First-principles data

| Formula | System | Functional | Remark | Result |
|---|---|---|---|---|
| a free-standing (111) film of 5 cation layers cut from cubic P-43m ZrO2 | at -6% biaxial strain, bare, held to its symmetry | r2SCAN+rVV10 | not checked against measurements; keeps its phase only while its symmetry is held | ⟨d_bond⟩ in cation layer 1 from the P+ face 2.142 Å; ⟨d_bond⟩ in cation layer 2 from the P+ face 2.141 Å; ⟨d_bond⟩ in cation layer 3 from the P+ face 2.143 Å; ⟨d_bond⟩ in cation layer 4 from the P+ face 2.141 Å; ⟨d_bond⟩ in cation layer 5 from the P+ face 2.158 Å |
| slab of Pca2_1 HfO2(111) in contact on both sides with the (111) surface of short-circuited copper electrodes | 6 cation layers, mismatch taken up by straining the fcc Cu, abrupt interfaces, no domain walls, P = 0 taken at cubic fluorite | r2SCAN+rVV10 | not checked against measurements; the electrode is strained by up to 6.2%; an electrode reconstructed | out-of-plane polarization at the film center normalized to the bulk value 94 % |
| pair of neutral W and Ir atoms in vacuum | lowest state found, head-on (180° c.m. scattering), c.m. energies | scalar-relativistic LDA | not checked against measurements | r_min(E = 300 eV) 0.987 Å; r_min(E = 1000 eV) 0.764 Å; r_min(E = 3000 eV) 0.581 Å |
| amorphous oxide with a metal composition of In:Ga:Zn = 5:1:3 | O atom (bonded to 2 In and 2 Zn; 3.68 Å from the defect) at an O vacancy (charge 0; the missing O was bonded to 1 Ga and 2 Zn; nearest metals Ga at 1.6 Å, Zn at 1.7 Å, Zn at 1.8 Å, In at 3.0 Å and Ga at 3.4 Å) | r²SCAN | not checked against measurements; a learned potential made the glass; with the core hole its sign may differ | ΔEB(O 1s, initial state) with respect to the pristine-film O average 0.26 eV; defect-induced initial-state shift in the O 1s binding energy of the same atom -0.01 eV |